1. platinum disulphide (PtS2) (Fd-3m), (001) surface plane, d_slab = 10.0 Å: HLE17 ionization energy 7.11 eV
2. Pb3SnSe4 (110) surface (P4/mmm), d_slab = 6.1 Å: HSE06 ionization energy 4.60 eV